We ran r2SCAN+U on Mn$_2$NaF$_6$ (space group P4$_2$nm, No. 102) and found that its density is 3.52 g/cm³.

When SnCdCs$_2$ (space group Cmcm, No. 63) is calculated with r2SCAN+rVV10, the density is 4.59 g/cm³ and the cohesive energy is 1.90 eV/atom.